{"compound": "α-cristobalite SiO₂(101) with 4.9 Q³ silanols/nm²", "system": "C atom (in C4H12N2Si; bonded to 3 H and N; one of 3 alike) of the adsorbed product of the step O-SiH(NMe2)2* + H → O-SiH(NMe2)(NMeCH2)* + H2 (earlier: SiH(NMe2)3 binds at O-H and loses NMe2 as HNMe2), adsorbed at an areal density of 0.61/nm²", "method": "r²SCAN+rVV10", "remark": "the product may have lower forms", "length of the shortest carbon–hydrogen bond [Å]": 1.09, "d_max(C–H) [Å]": 1.10, "C-N bond distance [Å]": 1.45, "height relative to the topmost heavy atom of the surface before adsorption [Å]": 2.0}
{"compound": "pristine ruthenium (0001) substrate", "system": "C atom (in C8H10ORu; bonded to 2 H, C and Ru) of reacted RuCpEt(CO)2 (split into C8H10ORu (on Ru) and CO (on Ru)), adsorbed at an areal density of 0.99/nm²", "method": "r²SCAN+rVV10", "remark": "other products may be lower", "length of the shortest carbon–hydrogen bond [Å]": 1.09, "d_max(C–H) [Å]": 1.13, "length of the C–C bond [Å]": 1.52, "C-Ru bond distance [Å]": 2.18, "height relative to the topmost heavy atom of the surface before adsorption [Å]": 2.7}